DFT results

dissociation of adsorbed SiI3CH3 into adsorbed CH3 and SiI3 on the Si-terminated C54 TiSi2(111) surface by RPBE//rev-vdW-DF2 (remark: only an estimate, as no saddle converged) -> Ea,app (from the gas-phase reactant) 1.82 eV
reaction Ru(acac)2(CO)2* → Ru(CH3C(O)CC(CH3)O)(acac)(CO)2* + H* on Al-terminated RuAl(100) precovered with 1.9 acac per nm², 1.61 nm² cell, acac: acetylacetonate by r²SCAN+rVV10//rev-vdW-DF2 (remark: the same calculation in rev-vdW-DF2 missed its lab check on clean surfaces' barriers; the barrier may be too high, as the path starts above the reactants' lowest state; any barrier to entering the layer is left out) -> Ea,app (from the gas-phase reactant) -2.38 eV
NH3* → NH2* + H* on Mo(110) already carrying 2.7 × 10¹⁴ CH2CHCH2/cm², 1.12 nm² cell by rev-vdW-DF2 (remark: this method missed its lab check on clean surfaces' barriers; the barrier may be too high, as the path starts above the reactants' lowest state; any barrier to entering the layer is left out) -> Ea,app (from the gas-phase reactant) -0.03 eV
splitting of surface-bound N2H4 into surface-bound NH2NH and H on the ruthenium (0001) surface already carrying 1.9 cyclopentadienyl ligands per square nanometer, 1.59 nm² cell by RPBE//rev-vdW-DF2 (remark: any barrier to entering the layer is left out) -> Ea,app (from the gas-phase reactant) 0.62 eV
SiHCl3* → SiCl3* + H* on O-precovered, Si-terminated tetragonal MoSi2(112) (12.1 O/nm²), 1.24 nm² cell by rev-vdW-DF2 (remark: this method missed its lab check on clean surfaces' barriers; the layer has a lower arrangement that the search missed; the surface itself rearranges; may include a further rebuilding of the surface; only an estimate, as no saddle converged) -> Ea,app (from the gas-phase reactant) 0.41 eV
dissociation of adsorbed IrF6 into adsorbed IrF5 and F on Si-precovered Ir(111) (7.8 Si atoms per nm²), 1.03 nm² cell by rev-vdW-DF2 (remark: this method missed its lab check on clean surfaces' barriers; the surface itself rearranges; further bonds break past the saddle) -> Ea,app (from the gas-phase reactant) -4.49 eV
H-transfer step from adsorbed SiH3Cl to the Cu(111) surface, SiH3Cl* → SiH2Cl* + H* by RPBE//rev-vdW-DF2 -> Ea,app (from the gas-phase reactant) 0.47 eV
reaction Co(iPr-dad)2* → Co(CH3CH(CH3)NCHCNCH(CH3)CH3)(iPr-dad)* + H* on Co/Si-terminated CoSi(100) precovered with 20.5 Co per nm², 1.56 nm² cell, iPr-dad: 1,4-diisopropyl-1,4-diazabutadiene by rev-vdW-DF2 (remark: this method missed its lab check on clean surfaces' barriers; a structure isn't fully relaxed) -> Ea,app (from the gas-phase reactant) -3.26 eV